{"formula": "R-3m BaSiF6(11-20) on R-3m BaTiF6(11-20)", "xc": "r2SCAN+rVV10 with HSE06 band edges", "valence offset (film less substrate) [eV]": 0.200, "conduction offset (film less substrate) [eV]": 3.88}
{"formula": "Fm-3m SrS(100)/I4/mcm RbN₃(001) stack", "xc": "r2SCAN+rVV10 with HSE06 band edges", "valence offset (film less substrate) [eV]": 1.83, "conduction offset (film less substrate) [eV]": -0.315}
{"formula": "Fm-3m CaO(100)/R-3m SrCN₂(11-20) stack", "xc": "r2SCAN+rVV10 with HSE06 band edges", "valence offset (film less substrate) [eV]": -0.353, "conduction offset (film less substrate) [eV]": 0.551}
{"formula": "P6₃mc BeO(10-10)/R-3m CuAlO₂(11-20) stack", "xc": "r2SCAN+rVV10 with HSE06 band edges", "valence offset (film less substrate) [eV]": -3.15, "conduction offset (film less substrate) [eV]": 2.95}
{"formula": "Pm-3m BaZrO₃(100)/Pm-3m UO₃(100) stack", "xc": "r2SCAN+rVV10 with HSE06 band edges", "valence offset (film less substrate) [eV]": -0.939, "conduction offset (film less substrate) [eV]": 1.40}
{"formula": "P6₃mc CdSe(10-10)/P2₁/c ZnAs₂(100) stack", "xc": "r2SCAN+rVV10 with HSE06 band edges", "valence offset (film less substrate) [eV]": -1.25, "conduction offset (film less substrate) [eV]": -0.673}
{"formula": "Fm-3m NaF(100) on I4/mmm Sr4As2O(001)", "xc": "r2SCAN+rVV10 with HSE06 band edges", "valence offset (film less substrate) [eV]": -5.66, "conduction offset (film less substrate) [eV]": 1.43}
{"formula": "Fm-3m KBr(100)/I4₁/a BaAu₂O₄(100) stack, lattice match 2", "xc": "r2SCAN+rVV10 with HSE06 band edges", "valence offset (film less substrate) [eV]": -1.18, "conduction offset (film less substrate) [eV]": 1.33}
{"formula": "Pmc2₁ AlGaN₂(010) [wurtzite (10-10)]/P6₃mc GaN(10-10) stack", "xc": "r2SCAN+rVV10 with HSE06 band edges", "valence offset (film less substrate) [eV]": -0.434, "conduction offset (film less substrate) [eV]": 0.755}
{"formula": "R-3m CdCl₂(0001)/I4/m Ga₂Te₅(121) stack, lattice match 2", "xc": "r2SCAN+rVV10 with HSE06 band edges", "valence offset (film less substrate) [eV]": -3.11, "conduction offset (film less substrate) [eV]": 0.256}
{"formula": "Pnma Ca₂Si(001)/Ibam Ba₂ZnSb₂(010) stack", "xc": "r2SCAN+rVV10 with HSE06 band edges", "valence offset (film less substrate) [eV]": 0.334, "conduction offset (film less substrate) [eV]": 0.395}
{"formula": "Fm-3m KCl(110)/Pm-3m LaAlO₃(110) stack", "xc": "r2SCAN+rVV10 with HSE06 band edges", "valence offset (film less substrate) [eV]": -1.47, "conduction offset (film less substrate) [eV]": 0.257}
{"formula": "F-43m AlAs(110)/Fm-3m HfO₂(110) stack", "xc": "r2SCAN+rVV10 with HSE06 band edges", "valence offset (film less substrate) [eV]": 3.18, "conduction offset (film less substrate) [eV]": -0.270}
{"formula": "Fm-3m MgO(100) on P213 RuSi(100)", "xc": "r2SCAN+rVV10 with HSE06 band edges", "valence offset (film less substrate) [eV]": -3.27, "conduction offset (film less substrate) [eV]": 2.73}
{"formula": "P42/mnm GeO2(110) on P42/mnm MnO2(110), fit 2", "xc": "r2SCAN+rVV10 with HSE06 band edges", "valence offset (film less substrate) [eV]": -0.266, "conduction offset (film less substrate) [eV]": 1.71}
{"formula": "Cmce P(010)/P4mm BaTiO₃(110) stack", "xc": "r2SCAN+rVV10 with HSE06 band edges", "valence offset (film less substrate) [eV]": 3.25, "conduction offset (film less substrate) [eV]": 0.361}
{"formula": "Fm-3m NaBr(100)/Fm-3m SrS(100) stack", "xc": "r2SCAN+rVV10 with HSE06 band edges", "valence offset (film less substrate) [eV]": -1.47, "conduction offset (film less substrate) [eV]": 0.450}
{"formula": "R-3m BaGeF₆(11-20)/R-3 BaSnF₆(11-20) stack", "xc": "r2SCAN+rVV10 with HSE06 band edges", "valence offset (film less substrate) [eV]": 0.616, "conduction offset (film less substrate) [eV]": 1.42}
{"formula": "Fm-3m LiI(100)/P-4m2 AlInP₂(100) [zincblende (110)] stack", "xc": "r2SCAN+rVV10 with HSE06 band edges", "valence offset (film less substrate) [eV]": -1.15, "conduction offset (film less substrate) [eV]": 1.63}
{"formula": "Pnma P2O5(100) on F-43m ZnSe(110)", "xc": "r2SCAN+rVV10 with HSE06 band edges", "valence offset (film less substrate) [eV]": -4.91, "conduction offset (film less substrate) [eV]": 0.358}
{"formula": "Pnma SnS(100) on R-3m RbLuS2(10-14)", "xc": "r2SCAN+rVV10 with HSE06 band edges", "valence offset (film less substrate) [eV]": 1.06, "conduction offset (film less substrate) [eV]": -0.946}
{"formula": "Ia-3 Tm2O3(110) on P-3m1 La2O3(0001)", "xc": "r2SCAN+rVV10 with HSE06 band edges", "remark": "4f levels left out", "valence offset (film less substrate) [eV]": -0.232, "conduction offset (film less substrate) [eV]": 0.139}
{"formula": "Fm-3m PbF₂(110)/Fm-3m PbSe(110) stack", "xc": "r2SCAN+rVV10 with HSE06 band edges", "valence offset (film less substrate) [eV]": -2.92, "conduction offset (film less substrate) [eV]": 2.19}
{"formula": "Cmc2₁ Si₂N₂O(010)/R-3 CaPtF₆(01-12) stack", "xc": "r2SCAN+rVV10 with HSE06 band edges", "valence offset (film less substrate) [eV]": 0.452, "conduction offset (film less substrate) [eV]": 2.46}